DFT results

formula	space group	system	method	formation energy [eV/atom]	observed
calcium cyanamide (CaCN2)	R-3m	-	rev-vdW-DF2	-1.0	formation enthalpy -84 kcal/mol (298 K)
TiWTc2	Fm-3m	-	r2SCAN	-0.5	-
cubic lutetium pyrogermanate	-	-	r2SCAN	-2.8	-
HgHf(BO3)2	R-3	-	r2SCAN	-2.5	-
Cs3Tl5	P4/mmm	-	r²SCAN+rVV10	-0.1	-
P2S	C2221	-	r²SCAN+rVV10	0.0	P4S2 (phase not stated): formation enthalpy -104 kJ/mol (298 K)
Li4TiSiO6	Cm	-	r2SCAN	-2.8	-
Cs3(CO3)F	R-3c	-	r2SCAN	-2.1	-
TlZrS2	P63/mmc	-	r2SCAN	-1.4	-
silicon mononitride (SiN)	Pbca	-	r2SCAN	-1.0	-
ThRuGa	P-62m	-	r2SCAN	-0.6	-
Na3TbTl4	R3m	-	r2SCAN	-0.2	-
BaIn2Te4	I422	-	HSE06	-0.9	-
cadmium bromide (CdBr2)	Pnnm	-	r²SCAN+rVV10	-1.0	CdBr2 (C19, R-3m): formation enthalpy -316.2 kJ/mol (298.15 K)
Zr3P	Pnma	-	r2SCAN	-0.9	-
Zr3Cd	P4/mmm	non-spin-polarized	r2SCAN	-0.1	-
diselenium dichloride (Se2Cl2)	Pbcn	-	r²SCAN+D4	-0.3	-
NaBeN	Cmce	-	r2SCAN	-0.7	-
TaTe3	P21/m	-	r²SCAN+D4	-0.3	-
Na2NbO2N	Cmc21	-	r²SCAN+rVV10	-2.0	-
CaBe2Sb2	P-3m1	-	r²SCAN+rVV10	-0.4	-
CuAlGe2As4	I-4	-	HSE06	-0.2	-
CaThB2N2	Amm2	-	r2SCAN	-1.2	-
KCu4P2	R-3m	-	r²SCAN+rVV10	-0.3	-